compound & symmetry & case & method & remark & result \\
\hline
filled beta-cristobalite-type CsTaN$_{2}$ & No. 227 & - & PBEsol & - & c$_{44}$ 43.90 GPa; ν$_{H}$ 0.365; polycrystalline longitudinal elastic wave velocity v$_{l}$ 4.843 km/s; aggregate shear-wave velocity V$_{S}$ 2.232 km/s; θ$_{D}$^el 267.7 K \\
Ba$_{2}$Bi$_{2}$O$_{5}$ & No. 46 & under biaxial strain of -4.5% in the (001) plane, other dimensions fixed & HSE06 & doubtful: two programs disagree under PBEsol & calculated band gap 2.02 eV \\
Fe$_{2}$NiB & No. 62 & - & PBEsol & - & longest center-to-vertex distance in the B coordination polyhedron 2.223 Å \\
Mg4LaZn & Pmma & - & HSE12s & - & calculated band gap 0.00 eV \\